Calculated properties

* Hf₀.₅Zr₀.₅O₂:Sb (Pca2₁, 12.5% cation-site substitution, 3.12% of O sites vacant for charge balance), zero external stress, random alloy modelled by one Hf₁₄Zr₁₄Sb₄O₆₂ SQS: r2SCAN+rVV10 mean q_B(Sb) 2.01 e, mean q_B(Hf) 2.73 e, mean q_B(Zr) 2.68 e, mean q_B(O) -1.35 e
* Hf₀.₅Zr₀.₅O₂:Sb (Pca2₁, 6.25% cation-site substitution, 1.56% of O sites vacant for charge balance), zero external stress, random alloy modelled by one Hf₁₅Zr₁₅Sb₂O₆₃ SQS: r2SCAN+rVV10 mean q_B(Sb) 2.02 e, mean q_B(Hf) 2.73 e, mean q_B(Zr) 2.69 e, mean q_B(O) -1.35 e